hexagonal Ga5 Rh1 Zr3 (P-62m, no. 189), (10-10) surface plane, d_slab = 5.7 Å
functional: HSE06
workfunction: 3.89 eV

Fe2 Pt2 V1, (001)-oriented slab, thickness ≈ 8 Å, indexed as {110} in the underlying tetragonal cell
functional: r2SCAN
remark: doubtful
average DOS within approximately ±0.2 eV of the Fermi level: 0.737 states/eV per atom
near-EF spin polarization: -43.15 %
maximum local spin moment: 3.105 Bohr magnetons